{"compound": "bare Pt(111)", "system": "surface Pt atom (bonded to 9 Pt, and to W of the adsorbate; level with the adsorbate-free surface's top heavy atom) beside the adsorbed product of the step W(CO)6 → W(CO)5* + CO*, coverage 0.94 per nm²", "method": "r²SCAN on r²SCAN+rVV10 geometries", "remark": "the program warned about the relaxation's electronic state; the product may have lower forms", "ground-state partial charge on Pt from Bader analysis [e]": -0.21, "net Bader charge of the core-ionized platinum atom, core-hole charge included [e]": -0.14}